Simulation summary

## TaN (P6̄2m, hexagonal)
GGA-PBEsol results
ρλ product along [001]: 36.47 10⁻¹⁶ Ω m²

## wurtzite ZnO (P6₃mc, hexagonal), -2.25% biaxial strain in the (0001) plane
GGA-PBE results
hole eff. mass (directional harmonic avg.): 0.438 mₑ
measured: unstrained ZnO (P63mc): hole mass = 0.59 m_e (overall value)